Computed values

With r2SCAN+rVV10, we obtain for CaMgS2 (P3m1) an electrons' least distance to the next band, among the states near their edge of 1.62 eV, an electron mass in the lightest direction of 0.39 mₑ, an electron mass in the heaviest direction of 1.10 mₑ, a distance from the electrons' edge to the other spin's of 0.00 eV, an electrons' distance to the next band at their edge of 1.71 eV and a holes' least distance to the next band, among the states near their edge of 0.00 eV.
Calculations on orthorhombic ZnBe$_3$Se$_4$ (Pmn2$_1$) with r2SCAN+rVV10 yield an electrons' least distance to the next band, among the states near their edge of 0.24 eV, an electron mass in the lightest direction of 0.40 mₑ, an electron mass in the heaviest direction of 0.53 mₑ, a distance from the electrons' edge to the other spin's of 0.00 eV, an electrons' distance to the next band at their edge of 0.55 eV and a holes' least distance to the next band, among the states near their edge of 0.00 eV.
With r2SCAN+U+rVV10, we obtain for LiCa2Mg12Ni4AlO20 (C2/m) an electrons' least distance to the next band, among the states near their edge of 0.00 eV, an electron mass in the lightest direction of 2.00 mₑ, an electron mass in the heaviest direction of 37.33 mₑ, a distance from the electrons' edge to the other spin's of 0.00 eV, an electrons' distance to the next band at their edge of 0.02 eV and a holes' least distance to the next band, among the states near their edge of 0.00 eV.
Calculations on orthorhombic lithium gallium diselenide (Pna2$_1$) with r2SCAN+rVV10 yield an electrons' least distance to the next band, among the states near their edge of 0.43 eV, an electron mass in the lightest direction of 0.27 mₑ, an electron mass in the heaviest direction of 0.37 mₑ, a distance from the electrons' edge to the other spin's of 0.00 eV, an electrons' distance to the next band at their edge of 0.55 eV and a holes' least distance to the next band, among the states near their edge of 0.03 eV.
With r2SCAN+rVV10, we obtain for hexagonal boron nitride (P6$_3$mc) an electrons' least distance to the next band, among the states near their edge of 0.32 eV, an electron mass in the lightest direction of 0.49 mₑ, an electron mass in the heaviest direction of 0.52 mₑ, a distance from the electrons' edge to the other spin's of 0.00 eV, an electrons' distance to the next band at their edge of 0.39 eV and a holes' least distance to the next band, among the states near their edge of 0.00 eV.
With r²SCAN, we obtain for orthorhombic Mg$_2$ZnO$_3$ (Immm) (remark: or more) an electrons' least distance to the next band, among the states near their edge of 5.00 eV and an electrons' distance to the next band at their edge of 5.00 eV.
With r2SCAN+rVV10, we obtain for cubic zinc monoxide (F$\bar{4}$3m) (remark: or more) an electrons' least distance to the next band, among the states near their edge of 5.00 eV and an electrons' distance to the next band at their edge of 5.00 eV.
Calculations on NaAcS2 (R-3m) with r2SCAN+rVV10 yield an electrons' least distance to the next band, among the states near their edge of 2.11 eV, an electron mass in the lightest direction of 0.58 mₑ, an electron mass in the heaviest direction of 0.59 mₑ, a distance from the electrons' edge to the other spin's of 0.00 eV, an electrons' distance to the next band at their edge of 2.49 eV and a holes' least distance to the next band, among the states near their edge of 0.08 eV.